Simulation summary

the aqueous equilibrium [Ti(OH)4(H2O)2] + C6H9N3O2 ⇌ [Ti(C6H8N3O2)(OH)3] + 3 H2O, ligand, in any protonation state: L-histidinate by PBE0-D3(BJ)/SMD//B3LYP-D4 with 12 explicit outer waters (remark: not checked against measurements, and ωB97M-V/SMD's mean absolute error on binding constants is 1.8 log units) → log Keq at 25 °C 9.6
exchange reaction C2H6O2 + [SiO(OH)3]⁻ ⇌ H2O + [SiO(C2H5O2)(OH)2]⁻ in aq. solution, ligand, in any protonation state: ethylene glycol by ωB97M-V/SMD//B3LYP-D4 with 12 explicit outer waters plus a DLPNO-CCSD(T) correction found without them (remark: not checked against measurements, and ωB97M-V/SMD's mean absolute error on binding constants is 1.8 log units) → log Keq at 25 °C 0.2
binding of neutral C2H2O4 to [Ge(C2O4)(OH)2(H2O)2] in water yielding [Ge(C2O4)2(H2O)2] and 2 H2O, ligand, in any protonation state: oxalate by ωB97M-V/SMD//B3LYP-D4 with 12 explicit outer waters plus a DLPNO-CCSD(T) correction found without them (remark: not checked against measurements, and ωB97M-V/SMD's mean absolute error on binding constants is 1.8 log units) → log Keq at 25 °C 7.0
aqueous equilibrium [SiO2F2]²⁻ + HF + H2O ⇌ [SiF3(OH)3]²⁻ by r2SCAN-D4/SMD//B3LYP-D4 with 12 explicit outer waters (remark: not checked against measurements, and ωB97M-V/SMD's mean absolute error on binding constants is 1.8 log units) → log Keq at 25 °C 1.7
the aqueous equilibrium [MoO(OH)4]⁻ + HF ⇌ [MoOF(OH)3]⁻ + H2O by PBE0-D3(BJ)/SMD//B3LYP-D4 with 12 explicit outer waters (remark: not checked against measurements, and ωB97M-V/SMD's mean absolute error on binding constants is 1.8 log units) → log Keq at 25 °C 1.8
aqueous speciation reaction [SbCl2(OH)(H2O)] + Cl⁻ + H⁺ = [SbCl3(H2O)] + H2O by r2SCAN-D4/SMD//B3LYP-D4 with 12 explicit outer waters (remark: not checked against measurements, and ωB97M-V/SMD's mean absolute error on binding constants is 1.8 log units) → log Keq at 25 °C -4.4
formation of [TiOF(OH)3]²⁻ from [TiO(OH)4]²⁻ and HF in aqueous solution with release of H2O by LC-ωPBE-D3(BJ)/SMD//B3LYP-D4 with no outer waters (remark: not checked against measurements, and ωB97M-V/SMD's mean absolute error on binding constants is 8.1 log units) → log Keq at 25 °C 13.6
the aqueous equilibrium [Ge(OH)6]²⁻ + H2O2 ⇌ [Ge(HO2)(OH)5]²⁻ + H2O, ligand, in any protonation state: peroxide by ωB97M-V/SMD//B3LYP-D4 with 12 explicit outer waters (remark: not checked against measurements, and ωB97M-V/SMD's mean absolute error on binding constants is 1.8 log units) → log Keq at 25 °C 3.3, standard Gibbs free energy change for the reaction at 25 °C -18.8 kJ/mol